Simulation summary

SnSi₃O₈ [No. 5]; rigid-ion Morse (force field); Hill shear modulus 21.66 GPa; Hill-averaged Young's modulus 37.68 GPa; ν_VRH -0.130; longitudinal sound velocity vl (polycrystalline) 3.539 km s⁻¹; speed of sound (shear waves, polycrystal) 2.643 km s⁻¹; θD from elastic constants 344.7 K
SiSn [F-43m]; DFT-PBEsol; Hill shear modulus 38.39 GPa; Hill-averaged Young's modulus 95.35 GPa; elastic constant C11 98.41 GPa; elastic constant C12 43.16 GPa; elastic constant C44 47.85 GPa; ν_VRH 0.242
cubic perovskite calcium titanium trioxide; DFT-r2SCAN; Hill shear modulus 116.4 GPa; Hill-averaged Young's modulus 291.2 GPa; elastic constant C11 372.4 GPa; elastic constant C12 105.9 GPa; elastic constant C44 106.4 GPa; vs experiment: CaTiO3 (perovskite, Pnma): shear modulus = 104 GPa (isotropic aggregate value)
Rh₂CoNiTi₃Al [No. 38]; PET-OMat-S (machine-learned potential); Hill shear modulus 34.72 GPa; Hill-averaged Young's modulus 97.27 GPa; Γ-point frequency of the computational cell's topmost phonon branch 364.4 cm^-1; mixing enthalpy with respect to P4/mmm Rh₂CoNiAl₄ and P4/mmm Rh₂CoNiTi₄ -13.77 meV atom⁻¹; ν_VRH 0.401; longitudinal sound velocity vl (polycrystalline) 5.346 km s⁻¹
Al₃Co [No. 221]; PET-OMat-S (machine-learned potential); Hill shear modulus 61.93 GPa; Hill-averaged Young's modulus 160.8 GPa; Γ-point frequency of the computational cell's topmost phonon branch 398.9 cm^-1; mixing energy relative to Al and Co in the Fm-3m structure -226.5 meV atom⁻¹; ν_VRH 0.298; longitudinal sound velocity vl (polycrystalline) 7.093 km s⁻¹
Mg2Zn2SeTe3 [Pmm2]; PET-OMAD-S+D3(BJ) (machine-learned potential); Hill shear modulus 16.08 GPa; Hill-averaged Young's modulus 43.38 GPa; Γ-point frequency of the computational cell's topmost phonon branch 298.8 cm^-1
SrCoO₂ [No. 152]; PET-OMat-S (machine-learned potential); Hill shear modulus 25.42 GPa; Hill-averaged Young's modulus 69.66 GPa; elastic constant C11 129.6 GPa; elastic constant C12 83.85 GPa; elastic constant C13 66.54 GPa; elastic constant C33 116.4 GPa
Mg₁₀CdPb [No. 189]; MACE-MPA-0 (machine-learned potential); Hill shear modulus 14.90 GPa; Hill-averaged Young's modulus 39.38 GPa; elastic constant C11 55.20 GPa; elastic constant C12 28.24 GPa; elastic constant C13 25.24 GPa; elastic constant C33 63.36 GPa
cesium hexaiodoplatinate(IV) [No. 225]; PET-MAD-S 1.6 (machine-learned potential); Hill shear modulus 6.03 GPa; Hill-averaged Young's modulus 14.88 GPa; elastic constant C11 15.19 GPa; elastic constant C12 6.40 GPa; elastic constant C44 7.45 GPa; ν_VRH 0.234
Rb₂AgInBr₆ [No. 225]; MACE-MPA-0 (machine-learned potential) (remark: doubtful: the cell is unstable against strain in DFT); Hill shear modulus 8.18 GPa; Hill-averaged Young's modulus 21.72 GPa; elastic constant C11 35.37 GPa; elastic constant C12 13.86 GPa; elastic constant C44 6.80 GPa; ν_VRH 0.328
Fe₂Co₃Ni₃ [No. 115]; PET-OMat-S (machine-learned potential); Hill shear modulus 87.08 GPa; Hill-averaged Young's modulus 224.1 GPa; elastic constant C11 235.8 GPa; elastic constant C12 135.7 GPa; elastic constant C13 149.4 GPa; elastic constant C33 237.7 GPa
HfTi₃Si₃Ge [No. 6]; PET-OMAD-S (machine-learned potential); Hill shear modulus 87.32 GPa; Hill-averaged Young's modulus 217.1 GPa; ν_VRH 0.243; longitudinal sound velocity vl (polycrystalline) 6.306 km s⁻¹; speed of sound (shear waves, polycrystal) 3.673 km s⁻¹; θD from elastic constants 488.0 K
TaAsO₅ [No. 129]; SevenNet-0 (machine-learned potential); Hill shear modulus 56.28 GPa; Hill-averaged Young's modulus 145.9 GPa; elastic constant C11 250.6 GPa; elastic constant C12 70.70 GPa; elastic constant C13 74.35 GPa; elastic constant C33 156.3 GPa
InGaSb2 [P3m1]; DFT-PBEsol (remark: doubtful); Hill shear modulus 23.99 GPa; Hill-averaged Young's modulus 61.29 GPa; elastic constant C11 79.70 GPa; elastic constant C12 31.03 GPa; elastic constant C13 23.54 GPa; elastic constant C33 98.23 GPa
Cd₃ZnSe₂Te₂ [No. 35]; Stillinger-Weber (force field); Hill shear modulus 25.11 GPa; Hill-averaged Young's modulus 64.82 GPa; ν_VRH 0.290; longitudinal sound velocity vl (polycrystalline) 3.839 km s⁻¹; speed of sound (shear waves, polycrystal) 2.086 km s⁻¹; θD from elastic constants 224.6 K
ScIn₂AlGa₂N₆ [No. 8]; PET-OMat-S (machine-learned potential); Hill shear modulus 67.64 GPa; Hill-averaged Young's modulus 175.7 GPa; Γ-point frequency of the computational cell's topmost phonon branch 699.5 cm^-1; mixing enthalpy with respect to Cm ScIn₂Ga₃N₆ and Cm ScIn₂Al₃N₆ -0.779 meV atom⁻¹; ν_VRH 0.299; longitudinal sound velocity vl (polycrystalline) 6.591 km s⁻¹
MgCdZnO₃ [No. 8]; DFT-PBEsol; Hill shear modulus 31.29 GPa; Hill-averaged Young's modulus 86.37 GPa; ν_VRH 0.380; longitudinal sound velocity vl (polycrystalline) 5.538 km s⁻¹; speed of sound (shear waves, polycrystal) 2.435 km s⁻¹; θD from elastic constants 347.1 K
Si₆Sn₅Ge [No. 8]; GFN1-xTB (tight binding); Hill shear modulus 25.48 GPa; Hill-averaged Young's modulus 68.32 GPa; Γ-point frequency of the computational cell's topmost phonon branch 477.4 cm^-1; mixing enthalpy with respect to Cm SiGe and Cm SiSn -82.91 meV atom⁻¹; ν_VRH 0.341; Vickers hardness (empirical model) 3.847 GPa
Ga₃Al₂As₂Sb₃ [No. 8]; MACE-MPA-0 (machine-learned potential); Hill shear modulus 27.45 GPa; Hill-averaged Young's modulus 70.28 GPa
TiTaAl₄ [No. 38]; MACE-MPA-0 (machine-learned potential); Hill shear modulus 77.42 GPa; Hill-averaged Young's modulus 197.1 GPa
Ga6As2PSb3 [P31m]; PET-OMat-S (machine-learned potential); Hill shear modulus 30.79 GPa; Hill-averaged Young's modulus 76.93 GPa; Γ-point frequency of the computational cell's topmost phonon branch 321.5 cm^-1; mixing enthalpy with respect to P3m1 Ga₂AsSb and P3m1 Ga₂PSb -1.807 meV atom⁻¹; ν_VRH 0.249; Vickers hardness (empirical model) 4.649 GPa
CdHg₅S₅Se [No. 156]; DFT-PBEsol; Hill shear modulus 15.44 GPa; Hill-averaged Young's modulus 42.56 GPa; elastic constant C11 80.33 GPa; elastic constant C12 51.36 GPa; elastic constant C13 42.35 GPa
HfNb₂Zr₂N₅ [No. 8]; SevenNet-0 (machine-learned potential); Hill shear modulus 88.48 GPa; Hill-averaged Young's modulus 240.8 GPa; Γ-point frequency of the computational cell's topmost phonon branch 553.0 cm^-1; ν_VRH 0.361; longitudinal sound velocity vl (polycrystalline) 6.836 km s⁻¹; speed of sound (shear waves, polycrystal) 3.188 km s⁻¹
Al₆As₃PSb₂ [No. 5]; PET-OMat-S (machine-learned potential); Hill shear modulus 34.96 GPa; Hill-averaged Young's modulus 88.31 GPa; Γ-point frequency of the computational cell's topmost phonon branch 384.2 cm^-1; mixing enthalpy with respect to I-4m2 Al₃As₂Sb and I-4m2 Al₃P₂Sb 1.300 meV atom⁻¹; ν_VRH 0.263; Vickers hardness (empirical model) 5.278 GPa
Zn₄SnGeSi₂N₈ [No. 1]; PET-MAD-S 1.6 (machine-learned potential); Hill shear modulus 100.8 GPa; Hill-averaged Young's modulus 254.9 GPa; Γ-point frequency of the computational cell's topmost phonon branch 852.2 cm^-1; mixing enthalpy with respect to Pc Zn₂GeSiN₄ and Pc Zn₂SnSiN₄ 1.484 meV atom⁻¹
Co₂Ag₂Al₃ [No. 8]; EAM (force field) (remark: doubtful: it relaxed to a cell whose proportions differ from the given one's by over 8%); Hill shear modulus 44.02 GPa; Hill-averaged Young's modulus 118.4 GPa; ν_VRH 0.345; longitudinal sound velocity vl (polycrystalline) 5.353 km s⁻¹; speed of sound (shear waves, polycrystal) 2.606 km s⁻¹; θD from elastic constants 352.1 K
Nb3Mo4 [C2/m]; PET-MAD-S 1.6 (machine-learned potential); Hill shear modulus 63.96 GPa; Hill-averaged Young's modulus 168.6 GPa
LaLuTaAsO₈ [No. 8]; MACE-MPA-0 (machine-learned potential); Hill shear modulus 74.59 GPa; Hill-averaged Young's modulus 193.2 GPa; Γ-point frequency of the computational cell's topmost phonon branch 805.7 cm^-1; ν_VRH 0.295; longitudinal sound velocity vl (polycrystalline) 5.828 km s⁻¹; speed of sound (shear waves, polycrystal) 3.144 km s⁻¹
NiCu₆ [No. 12]; EAM (force field); Hill shear modulus 53.36 GPa; Hill-averaged Young's modulus 142.7 GPa; ν_VRH 0.337; longitudinal sound velocity vl (polycrystalline) 4.942 km s⁻¹; speed of sound (shear waves, polycrystal) 2.451 km s⁻¹; θD from elastic constants 360.2 K
Cd₂HgSe₃ [No. 156]; DFT-PBEsol (remark: doubtful: the k-mesh, or the interpolation on it, may be too coarse); Hill shear modulus 13.67 GPa; Hill-averaged Young's modulus 37.70 GPa; elastic constant C11 74.20 GPa; elastic constant C12 44.57 GPa; ν_VRH 0.379; longitudinal sound velocity vl (polycrystalline) 3.292 km s⁻¹
Sb₄SeS₃I₄ [No. 6]; PET-OMat-S+D3(BJ) (machine-learned potential); Hill shear modulus 13.11 GPa; Hill-averaged Young's modulus 32.65 GPa; Γ-point frequency of the computational cell's topmost phonon branch 311.0 cm^-1; mixing enthalpy with respect to Pnma SbSeI and Pnma SbSI 1.997 meV atom⁻¹; ν_VRH 0.245
CdHg₃SeTe₃ [No. 8]; PET-OMat-S+D3(BJ) (machine-learned potential); Hill shear modulus 11.34 GPa; Hill-averaged Young's modulus 31.03 GPa; Γ-point frequency of the computational cell's topmost phonon branch 162.0 cm^-1; mixing enthalpy with respect to Cm Cd₄SeTe₃ and Cm Hg₄SeTe₃ -3.549 meV atom⁻¹; ν_VRH 0.368; longitudinal sound velocity vl (polycrystalline) 2.734 km s⁻¹